DFT results

r2SCAN meta-GGA gives monoclinic RbLiCu₂(SO₄)₂(OH)·H₂O (space group Cm) a N_V (300 K) of 8.4e+20 per cm³, a valence-band separation E_v1 − E_v2 within the VBM spin channel of 0.80 eV and a separation of the valence-band edges of the two spin channels of 0.91 eV.
r2SCAN meta-GGA predicts that tetragonal Nb₂TaTi (space group P4/mmm) has a reflectance (λ = 450 nm) of 49 %, a reflectance (λ = 550 nm) of 44 %, a reflectance (λ = 633 nm) of 56 % and a reflectance (λ = 650 nm) of 60 %.
r2SCAN meta-GGA gives orthorhombic In₅Pd₆Ca (space group Cmmm) a mean net atomic charge of Ca from Bader analysis of 1.34 e, a mean net atomic charge of Pd from Bader analysis of -0.68 e and a mean net atomic charge of In from Bader analysis of 0.54 e.
r2SCAN+U predicts that orthorhombic FeLa₃O₆ (space group Cmc2₁) has an average volume per atom of 15.9 Å^3/atom.
r2SCAN+rVV10 predicts that La6PtP2Se3 (space group C2/m) has a maximum ρλ over the transport axes of 55.9 ×10⁻¹⁶ Ω m² and a spin polarization of the current of 8 %.
r2SCAN meta-GGA gives monoclinic PuSm₃Pm₂N₆ (space group C2/m) a N(E_F) with SOC of 0.28 per eV per atom.
r2SCAN+rVV10 gives K3Tl2AgCl6 (space group C2/m) an electric field gradient V_zz at Tl of 2.90 ×10²¹ V/m², an asymmetry parameter of the electric field gradient at Tl of 0.32, an electric field gradient V_zz at Ag of -2.13 ×10²¹ V/m² and an asymmetry parameter of the electric field gradient at Ag of 0.15.
r2SCAN+U predicts that cubic FeBiSr₂O₆ (space group Fm3̄m) has a D_calc of 6.68 g/cc.
r2SCAN meta-GGA predicts that monoclinic ZnNi₄Sb (space group C2/m) has a 44 component of the elastic stiffness tensor in Voigt notation of 58.4 GPa, a 55 component of the elastic stiffness tensor in Voigt notation of 32.6 GPa, a 66 component of the elastic stiffness tensor in Voigt notation of 64.2 GPa, a 15 component of the elastic stiffness tensor in Voigt notation of 17.7 GPa, a 25 component of the elastic stiffness tensor in Voigt notation of -24.4 GPa and a 35 component of the elastic stiffness tensor in Voigt notation of -7.7 GPa.
r2SCAN meta-GGA predicts that Zr2Mn2Ge2C (space group I4/mmm) has a magnetic moment per atom of 0.00 μ_B/atom.
r2SCAN meta-GGA predicts that orthorhombic Sn₂Ga₂Sc₅ (space group Cmce) has a L* value of 72, an a* value of 4, a CIELAB b* of 1 and a chroma C* of 4.
r2SCAN meta-GGA predicts that triclinic MoW (space group P1̄) has a N(E_F) with SOC of 0.43 per eV per atom.